When Ba on C's site in 4H-SiC [P63mc] (on the 2b site with 4 Si neighbours at a mean 1.88 Å) is calculated with DD-RSH-CAM, the dNN(Ba–Si) at q = +2 is 2.74 angstrom, the displacement of Ba from the lattice site in charge state +2 is 0.03 angstrom, the dNN(Ba–Si) at q = +1 is 2.75 angstrom, the displacement of Ba from the lattice site in charge state +1 is 0.01 angstrom, the dNN(Ba–Si) at q = 0 is 2.76 angstrom and the displacement of Ba from the lattice site in charge state 0 is 0.06 angstrom.